| Compound | Space group | Method | PDOS(E<sub>F</sub>) of yttrium 4d orbitals per eV per atom of Y | PDOS(E<sub>F</sub>) of palladium 4d orbitals per eV per atom of Pd | PDOS(E<sub>F</sub>) of phosphorus 3p orbitals per eV per atom of P |
|---|---|---|---|---|---|
| yttrium palladium phosphide Y<sub>2</sub>Pd<sub>6</sub>P | No. 225 | r²SCAN | 0.47 | 0.15 | 0.28 |